First-principles data

Formula & Symmetry & Case & Method & Remark & Result \\
\hline
otherwise clean Si0.5Ge0.5(001)-(2×1) coherently strained to Si (−2.0% strain) & - & reaction SnH2* → SnH* + H* (decomposition of an adsorbed fragment; the group's H moves to a surface Ge atom that is bonded to its site) bridging neighbouring atoms of two dimers in one row (Si and Si), 2.36 nm² surface cell & rev-vdW-DF2//r²SCAN+rVV10 & r2SCAN+rVV10 missed its lab check on barriers; a state with two lone dangling bonds may have a lower, spin-polarized form; one random arrangement of the alloy & forward activation energy 0.51 eV; Ea,rev 0.68 eV \\
amorphous In-Ga-Zn oxide (In:Ga:Zn = 2:3:1) & - & O atom (bonded to 2 In and 1 Ga at 1.83 to 2.13 Å), defect-free, quenched sample 6 & LAK on r²SCAN geometries & such values missed their lab check; a learned potential made the glass & ¹⁷O quadrupole coupling C_Q (eQV_zz/h) 4.61 MHz \\
Al2MgO4 spinel & - & Pb dopant on a Mg site (Pb_Mg) & r²SCAN & - & Bader charge on Pb for defect charge state q = +2 2.12 e; Bader charge on Pb for defect charge state q = +1 1.70 e; Bader charge on Pb for defect charge state q = 0 1.37 e \\
wurtzite GaN & P63mc & P on N's site next to interstitial F, charge +3, C1 symmetry, local vibrational mode: the 3rd highest of 5, mainly a stretch of Ga-P, in a phonon gap & r²SCAN & its lab check passed, but had no case like this; the structure may be metastable in r2SCAN & harmonic vibrational frequency 471 cm^-1 \\
yttrium-doped TiO2 anatase (2 Y in place of titanium and 1 vacant oxygen site in 24 formula units) & - & lowest-energy arrangement found, stress-free relaxation, space group Pm, anatase axes a ≤ b, mechanically clamped single domain at 0 K & r²SCAN+rVV10 with PBEsol's Born charges and ε∞ & this method missed its lab check; functionals disagree over twofold along one direction; the cell is polar, so this may be a frozen ferroelectric's response & mean static relative permittivity 44.5; εa(0) 52.2; static dielectric constant along b 55.6; c-axis static dielectric constant 25.6 \\
NH2/H-terminated AlN(10-10) (one NH2 on each top-layer Al, one H on each top-layer N) & - & Cl atom (bonded to B; accepting an H bond from N; one of 2 alike) of intact adsorbed BCl3, adsorbed at a surface density of 1.08 × 10¹⁴ per cm² & HSE06 ΔSCF on r²SCAN+rVV10 geometries & not checked against measurements & Cl 2p3/2 binding energy minus that of Cl bonded to B in gaseous BCl3 -3.52 eV \\
the gas-phase protolysis NbCp(CO)4 + CH3OH → Nb(CH3O)(CO)4 + CpH & - & - & ωB97X-D3(BJ) & - & entropy of the singlet transition state relative to the separated reactants at 298 K and 1 bar -164.4 J/(mol K); ZPE(TS) − ΣZPE(isolated reactants) for the singlet path -10.5 kJ/mol \\
amorphous InGaZnO4 & - & O vacancy with one H 2.5 Å away (charge 0; as H on metal; the missing O was bonded to 2 In and 2 Zn; the metals nearest to the vacant site are In at 2.3 Å, Zn at 2.4 Å, Zn at 2.4 Å, In at 2.8 Å and Zn at 2.9 Å) & HSE06 on r²SCAN geometries & not checked against measurements; a learned potential made the glass; it may ionize in a larger cell; this form is never the stable one in HSE06 & second-moment width √M2 of the full In, Ga and H ESR hyperfine envelope 614.9 mT; overall ESR hyperfine broadening from In, Ga and H nuclei (standard deviation σ, single dominant nucleus excluded) 46.5 mT; participation ratio (PR) of the spin density as a fraction of a roughly 170-atom cell 0.041 \\